With r2SCAN+rVV10 shifted to the HSE06 gap, we obtain for BiAl₂Te₄ (P4/nnc) a calculated onset energy in excess of the band gap Eg of 0.28 eV, an optical absorption edge at 10 μm⁻¹ (direct transitions only) of 2.52 eV, a 589 nm absorption coefficient due to k-conserving transitions of 0.00 per μm and an ideal solar cell efficiency for a 0.5 μm thick absorber with direct absorption only of 12.8 %.

With r2SCAN+rVV10 shifted to the HSE06 gap, we obtain for LiAgTcBr6 (P-31c) a calculated onset energy in excess of the band gap Eg of 0.18 eV, an optical absorption edge at 10 μm⁻¹ (direct transitions only) of 2.46 eV, a 589 nm absorption coefficient due to k-conserving transitions of 0.00 per μm and an ideal solar cell efficiency for a 0.5 μm thick absorber with direct absorption only of 15.4 %.

With r2SCAN+rVV10 shifted to the HSE06 gap, we obtain for titanium trisulfide (TiS₃) (Cmcm) a calculated onset energy in excess of the band gap Eg of 0.62 eV, an optical absorption edge at 10 μm⁻¹ (direct transitions only) of 1.81 eV and an ideal solar cell efficiency for a 0.5 μm thick absorber with direct absorption only of 17.5 %.

With r2SCAN+rVV10 shifted to the HSE06 gap, we obtain for Sb₂TeSe₂ (R3̄m) a calculated onset energy in excess of the band gap Eg of 0.10 eV, an optical absorption edge at 10 μm⁻¹ (direct transitions only) of 1.17 eV, a 589 nm absorption coefficient due to k-conserving transitions of 78 per μm and an ideal solar cell efficiency for a 0.5 μm thick absorber with direct absorption only of 22.2 %.

Calculations on Li₂PuI₆ (P3̄1m) with r2SCAN+rVV10 shifted to the HSE06 gap yield a calculated onset energy in excess of the band gap Eg of 0.07 eV, an optical absorption edge at 10 μm⁻¹ (direct transitions only) of 1.80 eV, a 589 nm absorption coefficient due to k-conserving transitions of 10 per μm and an ideal solar cell efficiency for a 0.5 μm thick absorber with direct absorption only of 30.7 %.

Calculations on C16H8I2N2O2 (P21/c) with r2SCAN+rVV10 shifted to the HSE06 gap yield a calculated onset energy in excess of the band gap Eg of 0.15 eV, an optical absorption edge at 10 μm⁻¹ (direct transitions only) of 1.68 eV, a 589 nm absorption coefficient due to k-conserving transitions of 0.00 per μm and an ideal solar cell efficiency for a 0.5 μm thick absorber with direct absorption only of 18.5 %.

Calculations on Sr₂HfVO₆ (C2/m) with r2SCAN+U shifted to the HSE06 gap yield a calculated onset energy in excess of the band gap Eg of 0.14 eV, an optical absorption edge at 10 μm⁻¹ (direct transitions only) of 4.32 eV, a 589 nm absorption coefficient due to k-conserving transitions of 0.00 per μm and an ideal solar cell efficiency for a 0.5 μm thick absorber with direct absorption only of 8.4 %.

With r2SCAN+U shifted to the HSE06 gap, we obtain for MgMnV₄O₁₂ (P1) a calculated onset energy in excess of the band gap Eg of 0.08 eV, an optical absorption edge at 10 μm⁻¹ (direct transitions only) of 2.47 eV, a 589 nm absorption coefficient due to k-conserving transitions of 0.00 per μm and an ideal solar cell efficiency for a 0.5 μm thick absorber with direct absorption only of 14.1 %.

With r2SCAN+rVV10 shifted to the HSE06 gap, we obtain for BaPtS2 (Cmcm) a calculated onset energy in excess of the band gap Eg of 0.65 eV, an optical absorption edge at 10 μm⁻¹ (direct transitions only) of 2.84 eV, a 589 nm absorption coefficient due to k-conserving transitions of 6.6 per μm and an ideal solar cell efficiency for a 0.5 μm thick absorber with direct absorption only of 19.4 %.

Calculations on MnBr₂F₈ (P1̄) with r2SCAN+rVV10 shifted to the HSE06 gap yield a calculated onset energy in excess of the band gap Eg of 0.75 eV, an optical absorption edge at 10 μm⁻¹ (direct transitions only) of 2.85 eV, a 589 nm absorption coefficient due to k-conserving transitions of 0.00 per μm and an ideal solar cell efficiency for a 0.5 μm thick absorber with direct absorption only of 5.4 %.

Calculations on K2Na4BiSb (P-6m2) with r2SCAN+rVV10 shifted to the HSE06 gap yield a calculated onset energy in excess of the band gap Eg of 0.11 eV, an optical absorption edge at 10 μm⁻¹ (direct transitions only) of 1.82 eV, a 589 nm absorption coefficient due to k-conserving transitions of 26 per μm and an ideal solar cell efficiency for a 0.5 μm thick absorber with direct absorption only of 12.1 %.

With r2SCAN shifted to the HSE06 gap, we obtain for NaAg₄F₇ (P1) a calculated onset energy in excess of the band gap Eg of 0.03 eV, an optical absorption edge at 10 μm⁻¹ (direct transitions only) of 1.84 eV, a 589 nm absorption coefficient due to k-conserving transitions of 43 per μm and an ideal solar cell efficiency for a 0.5 μm thick absorber with direct absorption only of 26.2 %.